DFT results

Calculations on a Nb substitutional on Ta (Nb_Ta) in intermetallic MgTaRh2 in No. 123 (1-in-8 replacement) with r2SCAN yield a substitution energy of -0.07 eV.
With PBEsol, we obtain for intermetallic Co2Ni3Pd3 in No. 10 a net moment of 0.83 μB/atom.
With vdW-DF3-opt1, we obtain for a N substitutional on S (N_S) (3-fold site) in magnesium titanium sulfide MgTi4S8 in No. 166 (1-in-32 replacement) (remark: doubtful: it includes the strain energy of another functional's geometry) a substitution energy of 0.72 eV.
With r2SCAN, we obtain for a Co substitutional on Hg (Co_Hg) in zinc blende HgTe (1-in-16 replacement) a lattice constant a of 6.530 Å, a mean distance from the doped site to its 4 nearest neighbours of 2.605 Å and a change in volume per atom of -1.919 %.
Calculations on the (001) surface of WRu2 in I41/amd (5.9 Å film) with PBEsol yield a work function of 5.00 eV.
With PBEsol, we obtain for B2CS in I-42d a median energy of the optical transitions of 7.141 eV.
Calculations on a neutral Ga vacancy in ZrAuGa in P3m1 (54-atom cell, from the pure elements) with r2SCAN+SOC (remark: doubtful: it includes the strain energy of another functional's geometry) yield a defect formation energy of 2.64 eV.
Calculations on a Ta substitutional on Zr (Ta_Zr) (site 3 of 3) in HfZr3S6Se2 in No. 10 (1-in-6 replacement) with rVV10 (remark: doubtful: the moment doesn't fit the electron count, so bands are partly filled on this k-mesh) yield a net spin moment of the cell of 0.539 μB and a largest spin moment on one atom of 0.201 μB.
With r2SCAN, we obtain for the (1 1 0) surface of intermetallic VCr in No. 74 (9.4 Å thick) a surface energy of 3.39 J/m2.
Calculations on a Ba substitutional on Sr (Ba_Sr) (18-fold site) in intermetallic Sr5InAl8 in No. 166 (1-in-20 replacement) with r2SCAN yield a lattice constant a of 5.896 Å, a lattice constant c of 36.06 Å, a mean distance from the doped site to its 18 nearest neighbours of 3.848 Å and a change in volume per atom of 0.471 %.
Calculations on Sc2SiS in No. 63 with HSE06 yield a density of states within about 0.4 eV of the Fermi level of 0.389 states/eV per atom.
Calculations on an In substitutional on Ag (In_Ag) in intermetallic Au4Ag in No. 139 (1-in-5 replacement) with PBEsol (remark: doubtful) yield a substitution energy of -0.39 eV.
Calculations on the (0 0 1) surface of alpha-cristobalite GeO2 (5.4 Å thick) with PBEsol yield a theoretical smallest direct gap of 2.198 eV. As measured, bulk GeO2 (rutile, P42/mnm) has an optical gap of 5.35 eV (direct-allowed transition).
Calculations on an In substitutional on Cd (In_Cd) (next to 3 S and 1 Se) in Cd6S4SeTe in No. 146 (1-in-12 replacement) with PBEsol (remark: doubtful: the moment doesn't fit the electron count, so bands are partly filled on this k-mesh) yield a net spin moment of the cell of 0.778 μB and a largest spin moment on one atom of 0.173 μB.
Calculations on a neutral missing Nb atom (V_Nb) (site 6 of 6) in intermetallic TaNb14Ir in No. 65 (relative to the pure elements, supercell of 32 atoms) with LDA (remark: doubtful: it includes the strain energy of another functional's geometry) yield a defect formation energy of 3.65 eV.
With PBEsol, we obtain for intermetallic Ag3Al in No. 12 (remark: doubtful: it relaxed to a cell whose proportions differ from the given one's by over 8%) a theoretical band gap of 0.00 eV.
Calculations on the (11-20) surface of GaPbIO6 in No. 149 (10.3 Å thick) with BLYP yield a theoretical band gap of 2.22 eV.
Calculations on Mn substituting for Rh in KRhSe2 in R3m (25% Mn) with LDA yield a net spin moment of the cell of 3.975 μB and a largest spin moment on one atom of 3.629 μB.
Calculations on ScNi5Al4 in P4/mmm with PBEsol yield a volume of 12.4 Å³/atom.
With PBEsol, we obtain for a (10-10)-cut slab of lithium yttrium arsenide Li3YAs2 (approximately 11 Å thick, indexed in the unit cell of the ordered structure) an electron affinity of 3.74 eV.
Calculations on a Ge substitutional on Pd (Ge_Pd) in δ-Pd2Al3 (5.56% Ge doping) with r2SCAN yield a density of states within about 0.4 eV of the Fermi level of 0.203 states/eV per atom.
With HSE06, we obtain for an Ag substitutional on Pd (Ag_Pd) (site 1 of 3) in calcium palladium zinc germanide Ca2Pd4ZnGe3 in No. 115 (1-in-16 replacement) a density of states within about 0.4 eV of the Fermi level of 0.392 states/eV per atom.
Calculations on the barium aluminum gallium oxide BaAl3GaO7 in No. 173 with HSE06 yield a volume of 11.9 Å³/atom.
With r2SCAN, we obtain for the (1 1 0) surface of intermetallic Pt4AuCu in No. 123 (7.8 Å thick) a density of states within about 0.2 eV of the Fermi level of 1.046 states/eV per atom.